HSE06 (partly with r2SCAN force constants) + T-matrix and Boltzmann transport predicts that Zn substituting for Al in zinc blende aluminum monophosphide (defects of charge -1, ignoring scattering from mobile carriers) (remark: the same calculation in r2SCAN missed its lab check on dopants that give free carriers; the defect's scattering is probably a little low) has a threshold defect concentration (lowering the lattice thermal conductivity at 300 K by 10%) of 7e+18 cm⁻³ and a threshold defect concentration (lowering the lattice thermal conductivity at 300 K by 50%) of 1.2e+20 cm⁻³.